First-principles data

According to r2SCAN+rVV10, AcBr3 [P63/m] has an average on-site force constant of Ac of 107 N/m and an average on-site force constant of Br of 59 N/m.

At the r2SCAN meta-GGA level, YAgTe2O8 [I-4] shows an average on-site force constant of Ag of 70 N/m, an average on-site force constant of Y of 173 N/m, an average on-site force constant of Te of 735 N/m and an average on-site force constant of O of 216 N/m.